Calculated properties

ZrIrPtZn (I-4m2); PBEsol; volume: 15.6 Å³ per atom
Pt₅Cu (Cmmm); EAM (force field) (remark: without LO-TO splitting); highest zone-center phonon: 194 cm⁻¹
NbVCo₂Ge₂ (Pm), neutral niobium antisite on the vanadium site (site 2 of 4), 48-atom cell, μi = μi(pure element); PBEsol; formation energy: -0.40 eV
orthorhombic CaZrO3 (Pnma), Ta substituting for Ca, 25% Ta; PBEsol (remark: doubtful); net spin moment of the cell: 0.095 μB; largest spin moment on one atom: 0.021 μB